Formula	Symmetry	Case	Theory	Remark	Result
AlBiS₃	Cm	F atom occupying a S lattice site	the study of a defect in HSE06 (with r2SCAN+rVV10's lattice and size correction)	-	F's donor level below the conduction-band bottom, by HSE06 0.92 eV; defect's acceptor level by HSE06, above the valence-band top 1.79 eV; defect's deepest level by HSE06, from the nearer band edge 0.92 eV
MgZnSi2N4	P21	F on N's site	the study of a defect in HSE06 (with r2SCAN's lattice and size correction)	-	F's donor level below the conduction-band bottom, by HSE06 2.10 eV; defect's acceptor level by HSE06, above the valence-band top 4.87 eV; defect's deepest level by HSE06, from the nearer band edge 2.10 eV
Ca₂CdO₃	P3̄m1	F atom occupying an O lattice site	the study of a defect in HSE06 (with r2SCAN+rVV10's lattice and size correction)	-	F's donor level below the conduction-band bottom, by HSE06 0.03 eV; defect's acceptor level by HSE06, above the valence-band top 3.95 eV; defect's deepest level by HSE06, from the nearer band edge 0.03 eV
GeO₃Zn ilmenite	-	F atom occupying an O lattice site	a hydrogen-like model (on r2SCAN+rVV10's band mass)	a hydrogen-like estimate	F's donor level below the conduction-band bottom, by HSE06 0.02 eV; defect's deepest level by HSE06, from the nearer band edge 0.02 eV